Calculated properties

DFT (PBE) predicts that hexagonal Os-Be compound OsBe2 (space group P63/mmc) has a formation energy of -0.26 eV per atom.

DFT (r2SCAN) gives triclinic FeAu(CN)3 (space group P-1) a formation energy of 0.45 eV per atom.